Calculated properties

The reaction Si-O + HBr → Si-Br + H-O of one molecule with one Si-O bond in organosilicate glass (SiCOH) with CH2 as a quarter of its bridges (modelled as Si32C16O48H32) (at one 1.62 Å bond picked for a low product, with the attacked Si bonded to 4 O, and the leaving O to 2 Si at an angle of 131° to the bond, in the product) was studied in r2SCAN+rVV10 (remark: the glass is a bond-switching model), where its distance between the attacked Si and the leaving O equals 2.92 Å, its distance between the attacked Si and the Br of the molecule equals 2.20 Å, its d(Br_molecule–H_transferred) equals 5.32 Å and its distance between the leaving-group oxygen and the transferring hydrogen equals 0.97 Å. Within r2SCAN+rVV10, the reaction Si-O + CH3OH → Si-OCH3 + H-O of one molecule with one Si-O bond in organosilicate glass (SiCOH) with two methyl groups to three Si (modelled as Si27C18O45H54) (at one 1.63 Å bond picked for a low transition state and for a low product, with the attacked Si bonded to 4 O, and the leaving O to 2 Si at an angle of 126° to the bond, in the product) (remark: the glass is a bond-switching model) is found to have a distance between the attacked Si and the leaving O of 3.54 Å, a distance between the attacked Si and the O of the molecule of 1.63 Å, a d(O_molecule–H_transferred) of 2.09 Å and a distance between the leaving-group oxygen and the transferring hydrogen of 0.97 Å. The reaction Si-OH + NH3 → Si-NH2 + H2O of one molecule with one Si-OH bond in Si36O75H6 model of amorphous SiO2 with a 1:6 OH-to-Si ratio (at one 1.61 Å bond picked for a low transition state, with the attacked Si bonded to 4 O, and the leaving O to 1 H and 1 Si at an angle of 125° to the bond, with the molecule beside it, before it reacts) was studied in r2SCAN+rVV10 (remark: the glass is a bond-switching model; other bonds change too), where its distance between the attacked Si and the leaving O equals 1.62 Å, its distance between the attacked Si and the N of the molecule equals 4.47 Å, its d(N_molecule–H_transferred) equals 1.02 Å and its distance between the leaving-group oxygen and the transferring hydrogen equals 4.04 Å. Within r2SCAN+rVV10, the reaction Si-O + HBr → Si-Br + H-O of one molecule with one Si-O bond in PSG with a 1:8 P:Si atomic ratio (modeled as Si32P4O74) (at one 1.62 Å bond picked as typical, with the attacked Si bonded to 4 O, and the leaving O to 2 Si at an angle of 148° to the bond, in the product) (remark: the glass is a bond-switching model) is found to have a distance between the attacked Si and the leaving O of 3.08 Å, a distance between the attacked Si and the Br of the molecule of 2.21 Å, a d(Br_molecule–H_transferred) of 2.92 Å and a distance between the leaving-group oxygen and the transferring hydrogen of 0.97 Å.